First-principles data

crystal  theory  remark  rate per path of descending the step by a hop (25 °C) [s⁻¹]  rate per path of descending the step by a hop (100 °C) [s⁻¹]  rate per path of descending the step by a hop (250 °C) [s⁻¹]  rate per path of descending the step by a hop (400 °C) [s⁻¹]
isolated Nb atom adsorbed at the B-type ledge of Ir(111) (triangular microfacet geometry)  transition-state theory on r²SCAN+rVV10  this method missed its lab check on barriers; the program warned about an electronic state  0.0086  7.0  15000  1e+06